First-principles data

formula & system & functional & remark & E$_B$(Sn 3d5/2) (adsorbate-free surface E$_{vac}$ = 0, calibrated to one experimental line) [eV] \\
\hline
ZnO(0001) (wurtzite, hydroxylated, 5.6 bridging OH/nm²) & Sn atom (in ClHOSn; bonded to O and Cl, and to 2 O of the surface) of the adsorbed product of the step O-SnCl3* + H2O → O-SnCl2(OH)* + HCl (earlier: SnCl4 binds at O-H and loses Cl as HCl), adsorbate coverage of 0.92 per nm² & HSE06 ΔSCF on r²SCAN+rVV10 geometries & its lab check passed, but had no case like this; the slab has an unscreened polarization field; the slab's own field lowers the top's lines by roughly 0.2 eV against the substrate's; its calibration, in a metal, may not carry over; the product may have lower forms; less sure, as electrons probably drifted into a level that the hole pulls down & 490.15 \\
bare Ge(100), with buckled dimers (p(2×2)) & Sn atom (in C6H18N3Sn; bonded to 3 N, and to Ge of the surface) of the adsorbed product of the step Sn(NMe2)4 → Sn(NMe2)3* + NMe2*, coverage 0.78 per nm² & r²SCAN ΔSCF on r²SCAN+rVV10 geometries & its lab check passed, but had no case like this; its calibration, in a metal, may not carry over; the product may have lower forms; less sure, as electrons probably drifted into a level that the hole pulls down & 491.54 \\